{"formula": "gaseous CaI", "case": "name: calcium monoiodide", "xc": "r2SCAN-D4//ωB97X-D3(BJ)", "remark": "not checked against measurements", "first vertical ionization energy [eV]": 5.86, "adiabatic IP [eV]": 5.88, "adiabatic electron affinity [eV]": 1.15}
{"formula": "gaseous VI2", "case": "name: vanadium diiodide", "xc": "PBE0-D3(BJ)//ωB97X-D3(BJ)", "remark": "not checked against measurements", "first vertical ionization energy [eV]": 8.80, "adiabatic IP [eV]": 8.52, "adiabatic electron affinity [eV]": 2.10}
{"formula": "gaseous SnCl3(NC4H8)", "case": "name: trichloro(pyrrolidino)tin", "xc": "PBE0-D3(BJ)//ωB97X-D3(BJ)", "remark": "not checked against measurements", "first vertical ionization energy [eV]": 8.74, "electron affinity (vertical) [eV]": 0.64, "adiabatic electron affinity [eV]": 2.02, "VDE (anion) [eV]": 3.31}
{"formula": "gaseous Ir(NH2)3", "case": "name: triamidoiridium", "xc": "r2SCAN-D4//ωB97X-D3(BJ)", "remark": "not checked against measurements", "first vertical ionization energy [eV]": 7.45, "adiabatic IP [eV]": 7.48, "adiabatic electron affinity [eV]": -0.11, "VDE (anion) [eV]": 1.07}
{"formula": "gaseous Ta(OMe)5", "case": "name: pentamethoxotantalum", "xc": "PBE0-D3(BJ)//ωB97X-D3(BJ)", "remark": "not checked against measurements", "first vertical ionization energy [eV]": 9.22, "adiabatic IP [eV]": 8.08}
{"formula": "gaseous OsMe4", "case": "name: tetramethylosmium", "xc": "r2SCAN-D4//ωB97X-D3(BJ)", "remark": "not checked against measurements", "first vertical ionization energy [eV]": 7.03, "adiabatic IP [eV]": 6.94, "adiabatic electron affinity [eV]": 0.07, "VDE (anion) [eV]": 1.17}
{"formula": "gaseous ZnCl(NMe2)", "case": "name: chloro(dimethylamido)zinc", "xc": "r2SCAN-D4//ωB97X-D3(BJ)", "remark": "not checked against measurements", "first vertical ionization energy [eV]": 7.86, "adiabatic IP [eV]": 7.70, "adiabatic electron affinity [eV]": 0.71, "VDE (anion) [eV]": 1.97}
{"formula": "gaseous TaHF", "case": "name: fluorohydridotantalum", "xc": "PBE0-D3(BJ)//ωB97X-D3(BJ)", "remark": "not checked against measurements; a ground state's spin is unsure", "first vertical ionization energy [eV]": 7.95, "adiabatic IP [eV]": 7.60, "electron affinity (vertical) [eV]": 0.92, "adiabatic electron affinity [eV]": 0.95}
{"formula": "gaseous NbH3", "case": "name: niobium trihydride", "xc": "ωB97M-V//ωB97X-D3(BJ)", "remark": "not checked against measurements; a structure keeps a stray imaginary mode", "first vertical ionization energy [eV]": 8.31, "adiabatic IP [eV]": 8.01, "electron affinity (vertical) [eV]": 1.14, "adiabatic electron affinity [eV]": 1.32}
{"formula": "gaseous ReCl", "case": "name: rhenium monochloride", "xc": "CCSD(T)//ωB97X-D3(BJ)", "remark": "not checked against measurements; includes a large, rough spin-orbit shift; a ground state's spin is unsure", "first vertical ionization energy [eV]": 7.93, "adiabatic IP [eV]": 7.92, "electron affinity (vertical) [eV]": 1.42, "adiabatic electron affinity [eV]": 1.72}
{"formula": "gaseous IrH(PF3)2", "case": "name: hydridobis(trifluorophosphine)iridium", "xc": "r2SCAN-D4//ωB97X-D3(BJ)", "remark": "not checked against measurements", "first vertical ionization energy [eV]": 8.90, "adiabatic IP [eV]": 8.01, "electron affinity (vertical) [eV]": 1.50, "adiabatic electron affinity [eV]": 2.23, "VDE (anion) [eV]": 2.74}
{"formula": "gaseous Rh(OMe)3", "case": "name: trimethoxorhodium", "xc": "r2SCAN-D4//ωB97X-D3(BJ)", "remark": "not checked against measurements", "first vertical ionization energy [eV]": 8.03, "adiabatic IP [eV]": 7.60, "electron affinity (vertical) [eV]": 0.49, "adiabatic electron affinity [eV]": 1.60, "VDE (anion) [eV]": 2.19}